An O atom (bonded to 1 In, 2 Ga and 1 Zn; 2.70 Å from the defect) at interstitial H (charge -1; as H on metal; nearest metals Ga at 1.6 Å, In at 2.5 Å, In at 2.8 Å, In at 3.1 Å and Ga at 3.2 Å) in InGaZnO4 (amorphous) was studied in HSE06 on r2SCAN geometries (remark: such values missed their lab check; a learned potential made the glass; usually not the lowest form at this charge; the sign means little, as η is near 1), where its ¹⁷O quadrupole coupling constant (C_Q) equals -1.95 MHz.